- BiSbSeTe2, sheet, two layers, parallel, Te over Sb: LDA E_vac − E_CBM 4.69 eV
- GeScSbSe4, atomically thin sheet, bilayer, one layer rotated by 180°, Se directly above Se: LDA E_vac − E_CBM 5.10 eV
- Sb2SeTe2, atomically thin sheet, bilayer, parallel stacking, Se above subsurface Te: PBE+D3 (remark: doubtful) E_vac − E_CBM 3.82 eV
- WSe2, sheet: rev-vdW-DF2 E_vac − E_CBM 3.69 eV
- LaLuGeI2, sheet: PBEsol+D3(BJ) (remark: doubtful) E_vac − E_CBM 4.36 eV
- WS2, sheet: HSE06@PBE E_vac − E_CBM 3.41 eV
- InS, sheet: HSE03 E_vac − E_CBM 4.21 eV
- BiSbSe2Te, atomically thin sheet, two monolayers in the same orientation, selenium above selenium: LDA (remark: doubtful) E_vac − E_CBM 4.95 eV